Computed values

Na4YPu3S8 (sodium yttrium plutonium sulfide) in R-3m by r²SCAN → E_hull 0.0 meV/atom, E_coh per atom 4.61 eV atom⁻¹, crystal density 5.16 g cm⁻³, formation energy with SOC -1.981 eV atom⁻¹